Computed values

KRbIn2As2O (Cm), +1.5% shear strain between [010] and [100] / PET-MAD-S 1.6 (machine-learned potential) / energy relative to the unstrained structure: 0.362 meV per atom / tangential stress: 0.286 GPa
InAg₄Au (#156) / OFR2 / formation energy: 0.02 eV per atom
GaZn₂Nb (#123) / PBEsol+DMFT / maximum long-time d-shell magnetic moment in the paramagnetic phase: 0.083 Bohr magnetons / maximum instantaneous local moment of a d shell: 1.726 Bohr magnetons / quasiparticle mass enhancement: 1.082
RhCu₂CsCl₆ (#148), pressurized to 6 GPa / DFT (PBEsol) (remark: without LO-TO splitting) / highest optical phonon frequency at Γ: 351 cm^-1